First-principles data

Crystal	Case	Theory	Remark	Core-level Hf 4f7/2 binding energy (from the vacuum level of the adsorbate-free surface, calibrated to one measured line) [eV]
hydroxylated monoclinic HfO2(-111), with 2.3 terminal OH and 2.3 bridging OH per nm²	surface Hf atom (bonded to 6 O, and to O of the adsorbate; 2.0 Å below the adsorbate-free surface's top heavy atom) beside the adsorbed product of the step O-HfI3* + H2O → O-HfI2(OH)* + HI (earlier: HfI4 binds at O-H and loses I as HI), coverage 0.76 per nm²	r²SCAN ΔSCF on r²SCAN+rVV10 geometries	its lab check passed, but had no case like this; its calibration, in a metal, may not carry over; the product may have lower forms; less sure for a transition metal in a compound	21.42